Computed values

When C_i near the SiO2/4H-SiC(0001) and (000-1) interfaces (structure model 3) (1.9 Å into the 4H-SiC from interface 1, the Si face, (0001), of 4H-SiC against SiO2, bonded to 1 C + 2 Si at charge +2, bonded to 4 Si at charge -2) is calculated with r2SCAN (remark: one site in one model; the defect moves or rebonds away from this site; its depth differs with its charge; the same calculation in HSE06 missed its lab check), the effective Hubbard correlation energy U of the defect at charge +1 is 0.61 eV, the effective Hubbard correlation energy U of the defect at charge 0 is 0.70 eV and the effective Hubbard correlation energy U of the defect at charge -1 is 0.99 eV.
When the (Ta_Hf + N_O) complex in monoclinic HfO2 (on the O site with 3 Hf neighbours at a mean 2.08 Å, net spin 1 μB at charge +3 and 0 μB at charge +2, in a metastable form at charge +2) is calculated with HISS (remark: one charge is never the lowest (negative U); the pair isn't bound at some charges), the configuration coordinate displacement ΔQ for the +3/+2 transition is 2.95 amu^½ Å and the maximum atomic displacement between charge states +3 and +2 is 0.15 Å.
When the reaction Zr(MeCp)2* → Zr(MeCp)* + (MeCp)* on Al-terminated D023-ZrAl3(110) is calculated with optB88-vdW//rev-vdW-DF2 (remark: this method puts whole depositions too far uphill), the energy change of the surface reaction, each species adsorbed on its own is -0.45 eV.
We ran r2SCAN on an O atom (neighbours Ga at 1.87 Å (which has 4 O), Ga at 1.94 Å (4 O), Zn at 2.06 Å (3 O), Zn at 2.07 Å (5 O); 3.0 Å from the defect) at an O vacancy (charge 0; the missing O was bonded to 2 Ga and 1 Zn; nearest metals Zn at 1.3 Å, Ga at 1.6 Å, Ga at 2.8 Å, Ga at 3.2 Å and Ga at 3.5 Å) in amorphous Ga-Zn-O with Ga:Zn = 2:1 (remark: such values missed their lab check; a learned potential made the glass; includes a lasting rearrangement of the glass) and found that its ¹⁷O quadrupole coupling C_Q (eQV_zz/h) is -2.98 MHz and its quadrupolar asymmetry is 0.36.